Computed values

- Si<sub>8</sub>C<sub>7</sub>Ge (space group P3m1, no. 156), pressurized to 1 GPa: GFN1-xTB (tight binding) atomic volume 12.7 A^3/atom
- Hg<sub>3</sub>S<sub>2</sub>Te (space group I-4m2, no. 119), constrained to the Cd<sub>3</sub>S<sub>2</sub>Te lattice: Stillinger-Weber (force field) bulk modulus K 56 GPa
- InGa<sub>5</sub>S<sub>6</sub> (space group Cm, no. 8): r²SCAN+D3(BJ) atomic volume 22.2 A^3/atom
- antifluorite K<sub>2</sub>Te, strained +2.25% in shear between [001] and [110]: GW (G0W0@PBE) computed bandgap energy 3.93 eV